HISS run on Ca₂Au (Cmce), ε_[100] = -1%, uniaxial finished: volume per atom = 35.0 Å3/atom